Within r2SCAN meta-GGA, Ba3TaBi2As3 in P63/mcm is found to have a formation energy from the elements of -0.94 eV/atom.
L10 FeNi was studied in DFT (PBE), where its formation energy from the elements equals -0.07 eV/atom.
Within r2SCAN+rVV10, CsI·2H₂O in P4mm, No. 99 is found to have a formation energy from the elements of -1.22 eV/atom.
NiRh₂O₄ in Imma, No. 74 was studied in r2SCAN meta-GGA, where its formation energy from the elements equals -0.93 eV/atom.